With PBE0-D3(BJ), we obtain for the gas-phase reaction MoO2(acac)2 → MoO2(acac) + acac (acac: acetylacetonato) a shortest Mo-O distance to the leaving group in the reactant geometry of 2.001 Å, a r<sub>max</sub>(Mo–O), leaving ligand, reactant of 2.218 Å, a Σ(Wiberg-Mayer bond orders) to the leaving ligand of 0.79, a Bader fragment charge of the leaving ligand before dissociation of -0.60 e and a vertical electronic dissociation energy (unrelaxed fragments) of 463 kJ mol⁻¹.